Simulation summary

Al2In3P4Sb (space group No. 160) was studied in PET-OMAD-S (machine-learned potential) (remark: without LO-TO splitting), where its highest phonon wavenumber at q = 0 (without LO–TO splitting) equals 419 cm⁻¹. Within GGA-PBEsol, Hf2CoSi2 (space group C2/m) (remark: without LO-TO splitting) is found to have a highest phonon wavenumber at q = 0 (without LO–TO splitting) of 440 cm⁻¹. Within MACE-MPA-0 (machine-learned potential), Al6NiCo (space group No. 160) (remark: without LO-TO splitting) is found to have a highest phonon wavenumber at q = 0 (without LO–TO splitting) of 336 cm⁻¹. Within PET-OMat-S (machine-learned potential), BaCo2F6 (space group P-31m) (remark: without LO-TO splitting) is found to have a highest phonon wavenumber at q = 0 (without LO–TO splitting) of 420 cm⁻¹. TiMnSb (space group P4/nmm) was studied in WC (remark: without LO-TO splitting), where its highest phonon wavenumber at q = 0 (without LO–TO splitting) equals 310 cm⁻¹. NbK2RbO4 (space group No. 121) was studied in SevenNet-l3i5 (machine-learned potential) (remark: without LO-TO splitting), where its highest phonon wavenumber at q = 0 (without LO–TO splitting) equals 785 cm⁻¹. In4AgAu (space group No. 123) was studied in PET-MAD-S 1.6 (machine-learned potential) (remark: without LO-TO splitting), where its highest phonon wavenumber at q = 0 (without LO–TO splitting) equals 137 cm⁻¹. Within MACE-MPA-0 (machine-learned potential), PdY2Ca (space group No. 123) (remark: without LO-TO splitting) is found to have a highest phonon wavenumber at q = 0 (without LO–TO splitting) of 124 cm⁻¹. Within PET-OMat-S (machine-learned potential), Al3PtRu2 (space group No. 65) (remark: without LO-TO splitting) is found to have a highest phonon wavenumber at q = 0 (without LO–TO splitting) of 340 cm⁻¹. Ti3Ru2Cu (space group P4/mmm) was studied in GGA-PBEsol (remark: without LO-TO splitting), where its highest phonon wavenumber at q = 0 (without LO–TO splitting) equals 316 cm⁻¹. In4ScY2La (space group No. 166) was studied in GGA-PBEsol (remark: without LO-TO splitting), where its highest phonon wavenumber at q = 0 (without LO–TO splitting) equals 158 cm⁻¹. Within PET-OMAD-S (machine-learned potential), Zr3Sn2Se8 (space group No. 12) (remark: without LO-TO splitting) is found to have a highest phonon wavenumber at q = 0 (without LO–TO splitting) of 244 cm⁻¹. Within PET-OMat-S (machine-learned potential), Ni2Sn2Sb (space group P21/m) (remark: without LO-TO splitting) is found to have a highest phonon wavenumber at q = 0 (without LO–TO splitting) of 206 cm⁻¹. Within GGA-PBEsol, Al5PdRh4 (space group No. 123) (remark: without LO-TO splitting) is found to have a highest phonon wavenumber at q = 0 (without LO–TO splitting) of 404 cm⁻¹. Within GGA-PBEsol, ScIrCoGa (space group F-43m) (remark: without LO-TO splitting) is found to have a highest phonon wavenumber at q = 0 (without LO–TO splitting) of 288 cm⁻¹. Within GGA-PBEsol, Cu3SrSi2 (space group No. 194) (remark: without LO-TO splitting) is found to have a highest phonon wavenumber at q = 0 (without LO–TO splitting) of 318 cm⁻¹. Within rVV10, Sn2Te2Se (space group No. 166) (remark: without LO-TO splitting) is found to have a highest phonon wavenumber at q = 0 (without LO–TO splitting) of 153 cm⁻¹. AgMgBaGe2 (space group No. 119) was studied in GGA-PBEsol (remark: without LO-TO splitting), where its highest phonon wavenumber at q = 0 (without LO–TO splitting) equals 250 cm⁻¹. Within PET-MAD-S 1.6 (machine-learned potential), CaTi2Ir3 (space group P4/mmm) (remark: without LO-TO splitting) is found to have a highest phonon wavenumber at q = 0 (without LO–TO splitting) of 328 cm⁻¹. Within GGA-PBEsol, Zn2Sn2GeO8 (space group C2/m) (remark: without LO-TO splitting) is found to have a highest phonon wavenumber at q = 0 (without LO–TO splitting) of 688 cm⁻¹. AuPt2Hf (space group No. 123) was studied in MACE-MPA-0 (machine-learned potential) (remark: without LO-TO splitting), where its highest phonon wavenumber at q = 0 (without LO–TO splitting) equals 149 cm⁻¹. Within GGA-PBEsol, SrHOI (space group No. 186) (remark: without LO-TO splitting) is found to have a highest phonon wavenumber at q = 0 (without LO–TO splitting) of 3561 cm⁻¹. Within MACE-MPA-0 (machine-learned potential), Pt2FeW (space group No. 123) (remark: without LO-TO splitting) is found to have a highest phonon wavenumber at q = 0 (without LO–TO splitting) of 219 cm⁻¹. HgSnBi2 (space group Fm-3m) was studied in PET-OMAD-S (machine-learned potential) (remark: without LO-TO splitting), where its highest phonon wavenumber at q = 0 (without LO–TO splitting) equals 85 cm⁻¹.